InNb4C2Se (P-6m2, hexagonal), (11-20) facet, thickness t = 6.5 Å; PBEsol; D(E) averaged from about 0.2 eV below to about 0.2 eV above EF: 0.679 states/eV per atom
SnHf2Se6 (C2/m, monoclinic), neutral Se vacancy (next to 3 Hf), 27-site supercell; HSE06+D3(BJ); calculated maximum gap around the Fermi energy: 0.749 eV; calculated E_LUMO − E_HOMO: 0.000 eV
YSeF (P63/mmc, hexagonal), (11-20) facet, thickness t = 5.9 Å; HISS; electron affinity (EA): 3.2 eV
Bi4GaCa2 (I4/mmm, tetragonal), neutral Bi vacancy, 28-atom cell, μi = μi(pure element); PET-MAD-S 1.6 (machine-learned potential); energy of formation: 0.7 eV